DFT results

Q: What does PBEsol ΔSCF on r²SCAN+rVV10 geometries give for a surface Ru atom (bonded to 9 Ru, and to Cl and Si of the adsorbate; level with the adsorbate-free surface's top heavy atom) beside reacted SiH2Cl2 (split into Cl2Si (on Ru) and 2 × H (on Ru)) on clean Ru(0001) (coverage 0.99 per nm²) (remark: its lab check passed, but had no case like this; other products may be lower)?
A: The Fermi-referenced Ru 3d5/2 XPS binding energy calibrated to a single measured peak is 279.79 eV and the Ru 3d5/2 BE shift from the substrate signal is -0.20 eV.